{"formula": "Zn2As2O7", "sg": "C2/c", "xc": "r²SCAN", "electron occupation of the 3d subshell per zinc atom": 9.9, "occupied Zn 3d band center relative to the valence band maximum [eV]": -4.01, "electron occupation of the 4s subshell per arsenic atom": 0.5, "occupied As 4s band center relative to the valence band maximum [eV]": -9.22, "electron occupation of the 4p subshell per arsenic atom": 1.2, "occupied As 4p band center relative to the valence band maximum [eV]": -5.21}